Calculated properties

| formula | system | theory | remark | quadrupole coupling C_Q of ¹⁷O [MHz] | field-gradient asymmetry η |
|---|---|---|---|---|---|
| a-InGaZnO₄ (low density, 5.53 g/cc) | O atom (bonded to 1 Ga and 2 Zn; 3.63 Å from the defect) at interstitial H (charge +1; as a hydroxyl; nearest metals In at 2.5 Å, Zn at 2.6 Å, Zn at 2.8 Å, Ga at 2.9 Å and Zn at 3.2 Å) | r²SCAN | such values missed their lab check; a learned potential made the glass | 5.46 | 0.51 |